Computed values

Crystal & Symmetry & System & Theory & Remark & Surface energy [J/m^2] \\
\hline
TiRhSi (100) & Pnma & thickness t = 12.4 Å & GGA-PBEsol & - & 2.64 \\
Cu$_3$Zn (10-10) & P6$_3$/mmc & thickness t = 8.8 Å & AM05 & doubtful: it includes the strain energy of another functional's geometry & 1.89 \\
SrPd2P4 & I4/mmm & (100) surface, 13.8 Å film & HISS & doubtful: it includes the strain energy of another functional's geometry & 0.49 \\
Ag$_2$CuInS$_4$ (100) & I-4 & thickness t = 14.0 Å & HSE & doubtful: it includes the strain energy of another functional's geometry & 0.11 \\
MgScAu2 & Fm-3m & (110) surface, 9.3 Å film & r²SCAN & - & 1.14 \\
CdZnS2 & Cm & (010) surface, 7.9 Å film & HSE & - & 0.40 \\
MgSc5Ni4 & P4/mmm & (110) surface, 8.9 Å film & SG4 & doubtful: it includes the strain energy of another functional's geometry & 1.39 \\
CrB$_2$ (11-20) & R-3m & thickness t = 7.2 Å & GGA-PBEsol & - & 3.66 \\
CaHf$_2$Ir$_2$ (100) & I4/mmm & thickness t = 4.4 Å & r²SCAN+SOC & - & 1.60 \\
YIr3 & C2/m & (100) surface, 8.6 Å film & vdW-DF-cx & doubtful: it includes the strain energy of another functional's geometry & 2.70 \\
Ti$_8$AlSb$_2$ (110) & C2/m & thickness t = 11.8 Å & r²SCAN & doubtful: it includes the strain energy of another functional's geometry & 1.87 \\
Ti$_3$Pt$_2$NiGe$_3$ (11-20) & P3m1 & thickness t = 8.2 Å & LDA & doubtful: it includes the strain energy of another functional's geometry & 2.41 \\
VPd$_7$ (100) & I4/mmm & thickness t = 9.7 Å & SevenNet-l3i5 (machine-learned potential) & - & 1.31 \\
Ti$_2$Bi (100) & I4/mmm & thickness t = 8.1 Å & BEEF-vdW & doubtful: it includes the strain energy of another functional's geometry & 1.24 \\
Ba$_2$MgO$_3$ (001) & C2/c & thickness t = 12.5 Å & SG4 & doubtful: it includes the strain energy of another functional's geometry & 0.67 \\
Ca2ZnO3 & Immm & (010) surface, 14.0 Å film & LDA+U & - & 0.76 \\
EuHg & Pm-3m & (110) surface, 5.4 Å film & GGA-PBEsol & - & 0.72 \\
La$_2$FeAlO$_6$ (100) & I4/m & thickness t = 10.8 Å & WC & not the ground state; doubtful: it includes the strain energy of another functional's geometry & 1.24 \\
Nb$_4$Ir$_5$Zn (110) & P4/mmm & thickness t = 8.1 Å & GGA-PBEsol & - & 2.89 \\
TlSbF$_6$ (100) & C2/m & thickness t = 11.4 Å & HSE & doubtful: it includes the strain energy of another functional's geometry & 0.04 \\
NbMnRuIr (110) & F-43m & thickness t = 8.7 Å & r²SCAN & - & 2.50 \\
TaPt$_2$ (010) & Immm & thickness t = 9.8 Å & BLYP & doubtful: it includes the strain energy of another functional's geometry & 2.04 \\
LaYAgCu (110) & F-43m & thickness t = 10.2 Å & r²SCAN+SOC & - & 0.91 \\
PdAu$_4$In (100) & C2/m & thickness t = 8.7 Å & HSE & doubtful: it includes the strain energy of another functional's geometry & 1.03 \\